Calculated properties

Compound; Space group; System; Method; Remark; Result; lab value
InV₇O₁₈; R32; -; r2SCAN+U; the magnetic order is undecided; "maximum local magnetic moment 1.40 μB; magnetisation μ0M 0.04 T; magnetic energy difference ΔE = E_other − EFM (lowest-energy other order) 0.0 meV per magnetic atom"; -
BaBO₃; Pnma; -; r2SCAN, at 300 K with vibrations; -; r2SCAN volume at room temperature including vibrational effects 16.06 Å³ per atom; -
ZnAl4P4S; P3m1; -; HSE06; -; "theoretical direct band gap 2.10 eV; crystal density 2.67 g/cm3; decomposition energy ΔEd (compound minus competing phases) 12 meV/atom"; -
TiTaCoNi; F-43m; -; r2SCAN, Reuss's bound at 300 K; -; bulk modulus (Reuss bound) at room temperature calculated with r²SCAN 185.0 GPa; -
La₃Pd₆Ga₂; Im3̄m; -; r2SCAN; -; formation enthalpy -0.84 eV per atom; -
Li₁₈ZnNi₃Mn₄(CO₃)₈F₁₈; P1̄; -; HSE06; -; theoretical VBM–CBM gap 3.88 eV; -
chalcopyrite magnesium silicon nitride(110) surface; -; -; r2SCAN; -; surface energy 2.26 J/m^2; -
PdVB₅P₆O₂₆(001) surface; P2; -; r2SCAN; may be polar; surface energy 0.82 J/m^2; -
bismuth(III) carbonate (Bi₂(CO₃)₃); Cm; -; HSE06 with spin-orbit coupling; -; "overall uniaxial spin fraction at the conduction band minimum in HSE06 68 %; valence-band-edge valley splitting calculated with HSE06 3 meV; difference between the minimum direct gap and the fundamental gap (HSE06+SOC) 0.09 eV"; -
wurtzite beryllium oxide; -; -; evGW0; -; theoretical VBM–CBM gap 11.51 eV; band gap 10.5 eV
CuHgZnGaTe₄; Pc; temperature: 300; Boltzmann equation in PET-MAD, on a structure that the potential relaxed and DFT didn't; -; "average lattice thermal conductivity at room temperature from the Boltzmann transport equation with a machine-learned potential 2.71 W/(m·K); BTE-calculated κ_latt in the direction of easiest heat flow at room temperature (ML interatomic potential) 2.92 W/(m·K); LTC in the most thermally resistive direction at room temperature from the phonon Boltzmann equation with MLIP force constants 2.46 W/(m·K); lattice thermal conductivity anisotropy ratio κ_max/κ_min at room temperature (BTE, machine-learned potential) 1.19; average isotopically pure lattice thermal conductivity at room temperature (BTE, machine-learning potential) 2.73 W/(m·K); avg. phonon linewidth/frequency (300 K, BTE, ML potential) 1.68 %"; -
CsSnTeF; P4mm; -; HSE06 with spin-orbit coupling; -; "fraction of the CBM spin texture along a single axis (HSE06) 100 %; conduction-band-edge spin splitting calculated with HSE06 8 meV; HSE06 band gap including spin-orbit coupling 0.47 eV; fraction of the valence-band-edge spin texture along a single axis (HSE06) 100 %; VB-edge spin splitting Δv from HSE06 6 meV; HSE06 linear spin-splitting constant α_VBM 1.00 eV Å"; -
MoZnGa3; R-3m; (21-31) surface; r2SCAN; -; surface energy 0.76 J/m^2; -
MgNiZn₂Ge(001) surface; P4/nmm; no spin; PBEsol; -; work function Φ 3.51 eV; -
Mg2Ni4SiO8; I4/mmm; -; r2SCAN+U; -; "modulus of elasticity in shear 111 GPa; Young's modulus 278 GPa"; -
MgBe₃O₄; Pmn2₁; -; DD-RSH-CAM; -; theoretical minimum direct energy gap less the fundamental gap with the dielectric-dependent range-separated hybrid DD-RSH-CAM 0.00 eV; -